{"compound": "MgHfPtZn", "space_group": "P42/mmc", "system": "+3.6% biaxial strain in the (001) plane", "method": "WC", "density of states within about 0.2 eV of the Fermi level [states/eV per atom]": 0.441}
{"compound": "SrWF6", "space_group": "Fm-3m, no. 225", "system": "started as Fm-3m", "method": "BEEF-vdW", "energy of formation [eV per atom]": -2.97}
{"compound": "RbMoTeO6", "space_group": "P-31m, no. 162", "method": "r2SCAN meta-GGA", "net moment [μB per atom]": 0.06}
{"compound": "Y2Ru3RhB4C2", "space_group": "C222, no. 21", "method": "HSE06 hybrid DFT", "remark": "doubtful: it includes the strain energy of another functional's geometry", "energy of formation [eV per atom]": -0.44}